| compound | symmetry | theory | result |
|---|---|---|---|
| ordered In0.75Al0.25Sb0.625P0.125As0.25 | Imm2 | DFT-r2SCAN | mean distance from Sb to its 4 nearest neighbours 2.768 Å |
| Ga2SbAs | Cmmm | DFT-r2SCAN | mean distance from Sb to its 4 nearest neighbours 2.645 Å |
| As2Ga3In3P2Sb2 | C2 | DFT-r2SCAN | mean distance from Sb to its 4 nearest neighbours 2.702 Å; mean distance from As to its 4 nearest neighbours 2.552 Å |
| Ba4Y4Sb3As | Amm2 | DFT-r2SCAN | mean distance from Sb to its 4 nearest neighbours 3.249 Å |